[LAK ΔSCF on r²SCAN geometries] reduced-density amorphous InGaZnO₄ (ρ = 5.53 g cm⁻³), In atom (neighbours O at 2.12, 2.17, 2.19, 2.24, 2.24 and 2.25 Å; nearest metal In at 3.19 Å; 2.73 Å from the defect) at interstitial H (charge +1; as a hydroxyl; nearest metals In at 2.7 Å, In at 2.7 Å, Ga at 2.9 Å, In at 3.6 Å and Ga at 4.0 Å) (remark: not checked against measurements; a learned potential made the glass; without the cell's charged background, about 0.2 eV higher per unit of positive charge): core-level In 3d binding-energy shift (relative to its element's mean in the defect-free film) = 0.16 eV
[r²SCAN ΔSCF on HSE06 geometries] a-Al₂O₃/bixbyite In₂O₃(001), In atom (bonded to 6 O at 2.17 to 2.20 Å; 6.2 Å into the bixbyite In2O3 from the interface) in a stack (remark: atoms' shifts narrowly missed their lab check; one small model of the interface): core-level In 3d binding-energy shift (relative to the mean line inside the bixbyite In2O3) = -0.06 eV